HSE gives BaAgZn2Ga [Imm2] a formation energy per atom of -0.25 eV atom⁻¹.
GGA-PBEsol predicts that Pb5ZnS5Te [Cm] has a formation energy per atom of -0.50 eV atom⁻¹.
LDA gives Cs2NaInBr3Cl3 [Fmm2] (remark: doubtful: it includes the strain energy of another functional's geometry) a formation energy per atom of -1.75 eV atom⁻¹.
HSE predicts that In2AuAg [Fm-3m] (remark: doubtful: it includes the strain energy of another functional's geometry) has a formation energy per atom of -0.04 eV atom⁻¹.
rev-vdW-DF2 gives Au4Sn3GeAs4 [P1] (remark: doubtful: it includes the strain energy of another functional's geometry) a formation energy per atom of 0.00 eV atom⁻¹.
WC predicts that TiPtCu4 [F-43m] has a formation energy per atom of -0.28 eV atom⁻¹.
r²SCAN predicts that Na2Mg2PAs [P4mm] has a formation energy per atom of -0.78 eV atom⁻¹.
LDA predicts that Ca2ZnO3 [P-3m1] has a formation energy per atom of -2.79 eV atom⁻¹.
GGA-PBEsol gives V2Pd [Fmmm] a formation energy per atom of -0.16 eV atom⁻¹.
r²SCAN gives Hg3ZnSeTe3 [Pm] a formation energy per atom of -0.29 eV atom⁻¹.
r²SCAN predicts that Hg4S2SeTe [C2/m] has a formation energy per atom of -0.07 eV atom⁻¹.
GGA-PBEsol gives Ba2AgAu4Sb3 [P-4m2] a formation energy per atom of -0.59 eV atom⁻¹.
r²SCAN predicts that Lu4C2SSe [P-6m2] has a formation energy per atom of -1.51 eV atom⁻¹.
r²SCAN gives InAl3AsSb3 [Cm] a formation energy per atom of -0.31 eV atom⁻¹.
r²SCAN+rVV10 gives CsRb3Pb4Br12 [Pm] (remark: doubtful: it includes the strain energy of another functional's geometry) a formation energy per atom of -1.66 eV atom⁻¹.
HSE gives Cs2HfCl2I4 [C2/m] a formation energy per atom of -1.70 eV atom⁻¹.